Crystal; Space group; Method; Remark; Result
cubic GaGe; F-43m, #216; GGA-PBEsol; without LO-TO splitting; highest optical phonon frequency at Γ 201 cm^-1
tetragonal Cu2AuInTiSe4; P-42m, #111; PET-OMat-S (machine-learned potential); -; E_form -0.43 eV atom⁻¹